First-principles data

Q: What does DFT (r2SCAN) give for an O atom (bonded to 3 In and 1 Ga; 2.55 Å from the defect) at an O vacancy holding one H (charge -1; as H on metal; the missing O was bonded to 2 In and 1 Ga; nearest metals Ga at 1.9 Å, In at 2.2 Å, In at 2.3 Å, In at 3.0 Å and In at 3.6 Å) in a-InGaO (In:Ga = 2:1) (remark: not checked against measurements; a learned potential made the glass; it may ionize in a larger cell; metals trap two of the electrons, and in HSE06 such forms are almost never as stable as charge +1; includes a lasting rearrangement of the glass; without the cell's charged background, about 0.2 eV higher per unit of positive charge; with the core hole its sign may differ)?
A: The initial-state O 1s binding-energy shift (relative to its element's mean in the defect-free film) is 0.47 eV and the initial-state O 1s binding-energy shift (relative to the same atom without the defect) is 0.47 eV.

Q: What does DFT (r2SCAN) give for an O atom (neighbours Ga at 1.84 Å (which has 4 O), Ga at 1.89 Å (5 O), Ga at 1.97 Å (5 O); H at 2.25 Å; 2.24 Å from the defect) at interstitial H (charge -1; as H on metal; nearest metals Ga at 1.5 Å, Ga at 2.4 Å, Ga at 3.1 Å, Ga at 3.2 Å and Ga at 3.3 Å) in amorphous Ga2O3 (remark: not checked against measurements; a learned potential made the glass; usually not the lowest form at this charge; without the cell's charged background, about 0.2 eV higher per unit of positive charge; with the core hole its sign may differ)?
A: The initial-state O 1s binding-energy shift (relative to its element's mean in the defect-free film) is -0.57 eV and the initial-state O 1s binding-energy shift (relative to the same atom without the defect) is -1.16 eV.

Q: What does DFT (r2SCAN) give for an O atom (bonded to 1 In and 2 Zn; to 2 In and 2 Zn without the defect; 2.50 Å from the defect) at an O vacancy (charge +2; the missing O was bonded to 1 Ga and 3 Zn; nearest metals Zn at 2.3 Å, Zn at 2.4 Å, Zn at 2.6 Å, Ga at 3.0 Å and Zn at 3.4 Å) in a-In–Ga–Zn–O with cation ratio In:Ga:Zn = 2:1:3 (remark: not checked against measurements; a learned potential made the glass; without the cell's charged background, about 0.2 eV higher per unit of positive charge; with the core hole its sign may differ)?
A: The initial-state O 1s binding-energy shift (relative to its element's mean in the defect-free film) is -0.54 eV and the initial-state O 1s binding-energy shift (relative to the same atom without the defect) is -0.20 eV.

Task: estimate the DFT (r2SCAN) result for an O atom (bonded to 3 In and 1 Zn; 3.81 Å from the defect) at an O vacancy holding one H (charge -1; as H on metal; the missing O was bonded to 1 In, 1 Ga and 1 Zn; nearest metals Zn at 1.7 Å, In at 1.9 Å, Ga at 2.3 Å, Ga at 2.6 Å and Ga at 3.1 Å) in InGaZnO4 (amorphous) (remark: not checked against measurements; a learned potential made the glass; it may ionize in a larger cell; metals trap two of the electrons, and in HSE06 such forms are almost never as stable as charge +1; without the cell's charged background, about 0.2 eV higher per unit of positive charge; with the core hole its sign may differ).
Answer: initial-state O 1s binding-energy shift (relative to its element's mean in the defect-free film) -0.64 eV and initial-state O 1s binding-energy shift (relative to the same atom without the defect) -0.16 eV

Q: What does DFT (r2SCAN) give for an O atom (bonded to 2 In and 1 Ga; 2.98 Å from the defect) at an O vacancy holding two H (charge +2; as one H on metal and a hydroxyl; the missing O was bonded to 3 In and 1 Zn; nearest metals In at 2.1 Å, In at 2.3 Å, Zn at 2.3 Å, In at 2.6 Å and Ga at 3.3 Å) in a-In–Ga–Zn–O with cation ratio In:Ga:Zn = 4:1:1 (remark: not checked against measurements; a learned potential made the glass; without the cell's charged background, about 0.2 eV higher per unit of positive charge; with the core hole its sign may differ)?
A: The initial-state O 1s binding-energy shift (relative to its element's mean in the defect-free film) is 0.01 eV and the initial-state O 1s binding-energy shift (relative to the same atom without the defect) is 0.19 eV.

Q: What does DFT (r2SCAN) give for an O atom (bonded to 3 Ga and 1 Zn; 2.54 Å from the defect) at an O vacancy (charge +2; the missing O was bonded to 2 Ga and 2 Zn; nearest metals Ga at 2.2 Å, Ga at 2.4 Å, Zn at 2.5 Å, Zn at 2.8 Å and Ga at 3.4 Å) in a-GaZnO (Ga:Zn = 5:1) (remark: not checked against measurements; a learned potential made the glass; without the cell's charged background, about 0.2 eV higher per unit of positive charge; with the core hole its sign may differ)?
A: The initial-state O 1s binding-energy shift (relative to its element's mean in the defect-free film) is 0.85 eV and the initial-state O 1s binding-energy shift (relative to the same atom without the defect) is 0.40 eV.

Q: What does DFT (r2SCAN) give for an O atom (neighbours Zn at 1.98 Å (which has 4 O), Zn at 2.04 Å (4 O), Zn at 2.06 Å (4 O), In at 2.17 Å (6 O)) in amorphous In-Zn oxide (In:Zn = 1:2) (defect-free, quenched sample 7) (remark: not checked against measurements; a learned potential made the glass)?
A: The initial-state O 1s binding-energy shift (relative to its element's mean in the defect-free film) is 0.16 eV.

Q: What does DFT (r2SCAN) give for an O atom (bonded to 2 In and 2 Ga; 3.08 Å from the defect) at an O vacancy (charge 0; the missing O was bonded to 1 In and 2 Ga; nearest metals In at 1.7 Å, Ga at 1.8 Å, Ga at 2.8 Å, Ga at 3.1 Å and In at 3.3 Å) in a-InGaO (In:Ga = 1:2) (remark: not checked against measurements; a learned potential made the glass; includes a lasting rearrangement of the glass; with the core hole its sign may differ)?
A: The initial-state O 1s binding-energy shift (relative to its element's mean in the defect-free film) is 0.21 eV and the initial-state O 1s binding-energy shift (relative to the same atom without the defect) is -0.20 eV.

Task: estimate the DFT (r2SCAN) result for an O atom (bonded to 2 Ga and 1 Zn; 2.86 Å from the defect) at interstitial H (charge -1; as H on metal; nearest metals Zn at 1.6 Å, Zn at 1.7 Å, Ga at 3.2 Å, Ga at 3.2 Å and Ga at 3.5 Å) in a-GaZnO (Ga:Zn = 1:1) (remark: not checked against measurements; a learned potential made the glass; usually not the lowest form at this charge; includes a lasting rearrangement of the glass; without the cell's charged background, about 0.2 eV higher per unit of positive charge; with the core hole its sign may differ).
Answer: initial-state O 1s binding-energy shift (relative to its element's mean in the defect-free film) -0.03 eV and initial-state O 1s binding-energy shift (relative to the same atom without the defect) 0.00 eV

Q: What does DFT (r2SCAN) give for an O atom (bonded to 2 In and 2 Zn; 2.78 Å from the defect) at an O vacancy holding one H (charge -1; as H on metal; the missing O was bonded to 1 In and 3 Zn; nearest metals Zn at 1.3 Å, In at 2.0 Å, Zn at 2.1 Å, Zn at 2.3 Å and Zn at 3.1 Å) in a-InZnO (In:Zn = 1:3) (remark: not checked against measurements; a learned potential made the glass; it may ionize in a larger cell; metals trap two of the electrons, and in HSE06 such forms are almost never as stable as charge +1; without the cell's charged background, about 0.2 eV higher per unit of positive charge; with the core hole its sign may differ)?
A: The initial-state O 1s binding-energy shift (relative to its element's mean in the defect-free film) is 0.26 eV and the initial-state O 1s binding-energy shift (relative to the same atom without the defect) is 0.09 eV.

Task: estimate the DFT (r2SCAN) result for an O atom (neighbours Ga at 1.85 Å (which has 4 O), In at 2.06 Å (4 O), Zn at 2.06 Å (4 O); 3.37 Å from the defect) at an O vacancy (charge +2; the missing O was bonded to 1 In, 1 Ga and 1 Zn; nearest metals Ga at 2.0 Å, Zn at 2.3 Å, In at 2.8 Å, Ga at 3.1 Å and Zn at 3.1 Å) in a-In–Ga–Zn–O with cation ratio In:Ga:Zn = 1:4:1 (remark: not checked against measurements; a learned potential made the glass; includes a lasting rearrangement of the glass; without the cell's charged background, about 0.2 eV higher per unit of positive charge; with the core hole its sign may differ).
Answer: initial-state O 1s binding-energy shift (relative to its element's mean in the defect-free film) 0.41 eV and initial-state O 1s binding-energy shift (relative to the same atom without the defect) 0.69 eV

Q: What does DFT (r2SCAN) give for an O atom (bonded to 3 In and 1 Ga; 3.05 Å from the defect) at an O vacancy holding two H (charge 0; as two H on metals; the missing O was bonded to 3 In and 1 Zn; nearest metals In at 2.0 Å, Zn at 2.1 Å, In at 2.2 Å, In at 2.3 Å and Zn at 3.6 Å) in a-In–Ga–Zn–O with cation ratio In:Ga:Zn = 2:1:2 (remark: not checked against measurements; a learned potential made the glass; with the core hole its sign may differ)?
A: The initial-state O 1s binding-energy shift (relative to its element's mean in the defect-free film) is 0.21 eV and the initial-state O 1s binding-energy shift (relative to the same atom without the defect) is 0.07 eV.

Task: estimate the DFT (r2SCAN) result for an O atom (bonded to 3 In; 3.16 Å from the defect) at interstitial H (charge +1; as a hydroxyl; nearest metals In at 2.6 Å, In at 2.8 Å, In at 2.9 Å, In at 2.9 Å and In at 3.1 Å) in amorphous In-Zn oxide (In:Zn = 5:1) (remark: not checked against measurements; a learned potential made the glass; without the cell's charged background, about 0.2 eV higher per unit of positive charge; with the core hole its sign may differ).
Answer: initial-state O 1s binding-energy shift (relative to its element's mean in the defect-free film) -0.07 eV and initial-state O 1s binding-energy shift (relative to the same atom without the defect) 0.42 eV

Task: estimate the DFT (r2SCAN) result for an O atom (bonded to 4 Zn; 3.55 Å from the defect) at an O vacancy (charge +2; the missing O was bonded to 1 Ga and 2 Zn; nearest metals Zn at 2.1 Å, Zn at 2.3 Å, Ga at 2.9 Å, Zn at 3.1 Å and Zn at 3.2 Å) in a-In–Ga–Zn–O with cation ratio In:Ga:Zn = 1:1:4 (remark: not checked against measurements; a learned potential made the glass; without the cell's charged background, about 0.2 eV higher per unit of positive charge; with the core hole its sign may differ).
Answer: initial-state O 1s binding-energy shift (relative to its element's mean in the defect-free film) 0.06 eV and initial-state O 1s binding-energy shift (relative to the same atom without the defect) -0.03 eV

Q: What does DFT (r2SCAN) give for an O atom (bonded to 3 In and 1 Zn; to 2 In and 1 Zn without the defect; 3.04 Å from the defect) at an O vacancy (charge +2; the missing O was bonded to 3 In; nearest metals In at 2.1 Å, In at 2.5 Å, In at 2.8 Å, Zn at 3.0 Å and Zn at 3.3 Å) in amorphous In-Zn oxide (In:Zn = 2:1) (remark: not checked against measurements; a learned potential made the glass; includes a lasting rearrangement of the glass; without the cell's charged background, about 0.2 eV higher per unit of positive charge; with the core hole its sign may differ)?
A: The initial-state O 1s binding-energy shift (relative to its element's mean in the defect-free film) is 0.36 eV and the initial-state O 1s binding-energy shift (relative to the same atom without the defect) is 0.45 eV.

Task: estimate the DFT (r2SCAN) result for an O atom (bonded to 1 In and 3 Ga; 3.25 Å from the defect) at an O vacancy with one H 3.5 Å away (charge -1; as H on metal; the missing O was bonded to 1 In and 2 Ga; the metals nearest to the vacant site are In at 1.5 Å, Ga at 1.7 Å, In at 2.6 Å, Ga at 2.9 Å and Ga at 3.2 Å) in amorphous In-Ga-Zn oxide (In:Ga:Zn = 1:2:1) (remark: not checked against measurements; a learned potential made the glass; metals trap two of the electrons, and in HSE06 such forms are almost never as stable as charge +1; without the cell's charged background, about 0.2 eV higher per unit of positive charge; with the core hole its sign may differ).
Answer: initial-state O 1s binding-energy shift (relative to its element's mean in the defect-free film) -0.17 eV and initial-state O 1s binding-energy shift (relative to the same atom without the defect) -0.12 eV